Computed values

Task: estimate the binary-encounter-Bethe (BEB) theory on Hartree-Fock orbitals with an ωB97M-V threshold result for gaseous PtF5 (name: platinum pentafluoride) (remark: not checked against measurements; its ionization threshold is unsure; Hartree-Fock's electronic state may differ from DFT's).
Answer: σ_ion (total, electron impact, 15 eV) 0.0507 Å², σ_ion (total, electron impact, 20 eV) 0.547 Å², σ_ion (total, electron impact, 30 eV) 3.01 Å², σ_ion (total, electron impact, 50 eV) 6.11 Å², σ_ion (total, electron impact, 70 eV) 7.57 Å² and σ_ion (total, electron impact, 100 eV) 8.38 Å²